[HSE06] Ge vacancy near the SiO2/Si0.75Ge0.25(001) interface (Si0.75Ge0.25 strained to Si), in the Si0.75Ge0.25, 2.1 Å away from interface 1, site bonded to 1 germanium and 3 silicon atoms (remark: one site in one model; the defect moves or rebonds away from this site; its rebonding leaves an atom further out short of a bond): d_min(Si–Si) across the vacancy, q = +1 = 2.41 Å, largest atomic Hirshfeld spin population, on Si, charge state +1 = 0.41 Bohr magnetons